Computed values

LDA run on InNi₂Sn (space group No. 63) finished: electronic density of states near the Fermi level (within about 0.2 eV) = 0.294 states/eV per atom
PBEsol run on AlGa₃NSb₃ (space group No. 25) finished: electronic density of states near the Fermi level (within about 0.2 eV) = 0.214 states/eV per atom
HSE06 run on BaGaSiSrZn₂ (space group No. 156), on the lattice of BaSrZn2SiSn finished: electronic density of states near the Fermi level (within about 0.2 eV) = 0.593 states/eV per atom
HSE06+D3(BJ) run on Se₂Zr (space group No. 166), on the lattice of ZrS2 finished: electronic density of states near the Fermi level (within about 0.2 eV) = 0.053 states/eV per atom